{"formula": "Pd2 Pt9 Sb1", "sg": "#123", "case": "neutral V_{Pt} (site 2 of 4), 24-atom supercell, referenced to the pure elements", "xc": "r2SCAN+D3(BJ)-ATM+SOC", "remark": "doubtful: it includes the strain energy of another functional's geometry", "ΔE_f [eV]": 1.07}
{"formula": "VCo2Ni", "sg": "R-3m", "xc": "PBEsol+DMFT", "maximum long-time d-shell magnetic moment in the paramagnetic phase [μ_B]": 0.223, "largest instantaneous d-shell moment m_inst [μ_B]": 1.863, "effective mass enhancement": 1.526}